Simulation summary

| formula | space group | case | method | result |
|---|---|---|---|---|
| Al4SbAs3 | P-43m | - | GGA-PBEsol | electron effective mass 0.14 mₑ |
| AlGaAsSb | R3m | -2% (10-10) biaxial strain | GGA-PBEsol | ΔE vs. the undeformed cell 8.461 meV per atom; average in-plane normal stress (+ tensile, − compressive) -2.608 GPa |
| NiZr7Si8 | Pm | - | r²SCAN | calculated density 5.543 g/cc; mean distance to the closest neighbouring atom 2.557 angstrom; a-axis lattice constant 6.897 angstrom; b-axis length 3.750 angstrom; unit-cell parameter c 10.68 angstrom; lattice parameter β (conventional cell) 90.33 deg |
| In5P2As3 | Imm2 | -1% (010) biaxial strain | PET-MAD-S 1.6 (machine-learned potential) | lowest zone-center optical phonon frequency (negative if imaginary) 45.20 cm-1 |
| ZnMgO2 | P3m1 | uniaxially strained by +1.6% along [0001] | GGA-PBE | static relative permittivity 8 |
| CoNiSi4 | R-3m | same cell size and shape as RuCoSi4 | GGA-PBE | mean distance to the closest neighbouring atom 2.373 angstrom; average Ni-site bond length (8 nearest neighbors) 2.426 angstrom |
| CdSnPbTe3 | I4mm | - | GGA-PBEsol | mean atomic volume 31 Å3/atom |
| FeCu2GeS4 | Fmm2 | - | GGA-PBE | net magnetic moment μ 0.0 μ_B/atom |